Computed values

With HSE, we obtain for the boron–germanium complex (B_C–Ge_Si) in 4H-SiC (4H polytype, charge 0, spin 1/2, on the hexagonal site of Si and the quasi-cubic site of C, about C1 symmetry, nucleus: Si with 3 C at 1.89 to 1.90 Å and 1 B at 1.91 Å, 1.91 Å from the atom with the most spin, mean of 2 alike) (remark: the isotropic part lacks core polarization) a smallest-magnitude principal value of the ²⁹Si hyperfine tensor of 19.5 MHz, a ²⁹Si principal hyperfine coupling constant (intermediate in magnitude) of 19.9 MHz and a ²⁹Si HF tensor principal value Aii (largest in magnitude) of 20.8 MHz. With HSE, we obtain for Mg on C's site next to N on C's site in C (space group Fd-3m) (charge +1, spin 1, about C3v symmetry, nucleus: C with 3 C at 1.48 to 1.49 Å and 1 Mg at 1.87 Å, with the most spin, mean of 3 alike) a ¹³C hyperfine A-tensor eigenvalue closest to zero of 5.15 MHz, a ¹³C hyperfine tensor eigenvalue with the second-largest absolute value of 5.68 MHz, a ¹³C hyperfine principal value Azz (largest in magnitude) of 81.3 MHz and a core polarisation term of the ¹³C isotropic HFCC of -29.8 MHz. With r²SCAN, we obtain for zinc impurity at the CSL Σ9 (114)[1-10] symmetric tilt boundary in fcc iridium (1 solute atom per 1.25 nm²) (remark: only its sign was checked against measurements; the parted cell's thin grains changed as it relaxed) a Rice-Wang strengthening energy per solute atom (positive = strengthening, negative = embrittling), solute left at its as-cleaved site of -0.58 eV and a segregation-induced change in ideal work of fracture per unit area, solute staying at its as-cleaved site of -0.07 J/m2. With RPBE ΔSCF on r2SCAN+rVV10 geometries, we obtain for an O atom (bonded to 2 Si and Ti of the surface) of reacted W(CO)6 (split into C6O5W (on Si and Ti) and O (on Si and Ti)) on clean (001) face of TiSi2 in the C54 structure (surface coverage 0.64 nm⁻²) (remark: its lab check passed, but had no case like this; the thin slab distorts; the surface is metastable, as it has a lower form; other products may be lower) an O 1s binding energy (referenced to the Fermi level, calibrated to one measured line) of 531.22 eV.